At the DFT (PBEsol) level, Al_Hf in monoclinic HfO2 (charge +1) (remark: rough, as a distortion around the defect is nearly unstable) shows an Al–O stretching force constant for the 7th nearest O atom of 0.8 eV/Å².
According to DFT (PBEsol), Al_In in bixbyite In2O3 [Ia-3, No. 206] (S6-symmetric In site, charge +2) (remark: rough, as an atom is too loosely held to be harmonic) has an Al–O stretching force constant for the nearest O atom of 7.7 eV/Å², a radial Al–O force constant k_r (2nd closest neighbouring O atom) of 6.8 eV/Å², an Al–O stretching force constant for the 3rd nearest O atom of 8.0 eV/Å², an Al–O stretching force constant for the 4th nearest O atom of 0.9 eV/Å², an Al–O stretching force constant for the 5th nearest O atom of 0.2 eV/Å² and an Al–O stretching force constant for the 6th nearest O atom of 0.7 eV/Å².